When orthorhombic BaAu2GeS4 [C2221] is calculated with r²SCAN, the shear modulus is 13.7 GPa, the elastic modulus is 36.3 GPa, the Poisson's ratio (μ) is 0.32, the volumetric mass density is 6.09 g/cm³, the bulk modulus is 31.3 GPa and the universal anisotropy index A^U is 0.98.

When monoclinic La3Mg7Sn4 [C2/m] is calculated with r²SCAN, the shear modulus is 34.3 GPa, the elastic modulus is 84.1 GPa, the Poisson's ratio (μ) is 0.23, the volumetric mass density is 4.80 g/cm³, the bulk modulus is 50.4 GPa and the universal anisotropy index A^U is 0.50.

We ran r²SCAN on trigonal K2PdC2 [P-3m1] and found that its shear modulus is 16.2 GPa, its elastic modulus is 42.5 GPa, its Poisson's ratio (μ) is 0.31, its volumetric mass density is 2.91 g/cm³, its bulk modulus is 28.0 GPa and its universal anisotropy index A^U is 12.

We ran r²SCAN on tetragonal Sc2MgAg2 [P4/mbm] and found that its shear modulus is 21.2 GPa, its elastic modulus is 58.1 GPa, its Poisson's ratio (μ) is 0.37, its volumetric mass density is 5.24 g/cm³, its bulk modulus is 74.9 GPa and its universal anisotropy index A^U is 0.12.

When hexagonal Mg4Pt2AlGe [P-6m2] is calculated with r²SCAN, the shear modulus is 61.6 GPa, the elastic modulus is 153 GPa, the Poisson's ratio (μ) is 0.24, the volumetric mass density is 6.91 g/cm³, the bulk modulus is 96.4 GPa and the universal anisotropy index A^U is 0.24.

When B2 MnNi [Pm-3m] is calculated with r²SCAN, the shear modulus is 69.7 GPa, the elastic modulus is 181 GPa, the Poisson's ratio (μ) is 0.30, the volumetric mass density is 7.57 g/cm³, the bulk modulus is 151 GPa and the universal anisotropy index A^U is 3.1.

We ran r²SCAN on tetragonal HfAuIn2 [P4/mmm] and found that its shear modulus is 44.0 GPa, its elastic modulus is 117 GPa, its Poisson's ratio (μ) is 0.33, its volumetric mass density is 12.4 g/cm³, its bulk modulus is 112 GPa and its universal anisotropy index A^U is 0.30.

We ran r2SCAN+U on orthorhombic MnIn2SbO8 [Cmmm] and found that its shear modulus is 75.2 GPa, its elastic modulus is 198 GPa, its Poisson's ratio (μ) is 0.32, its volumetric mass density is 6.27 g/cm³, its bulk modulus is 176 GPa and its universal anisotropy index A^U is 2.5.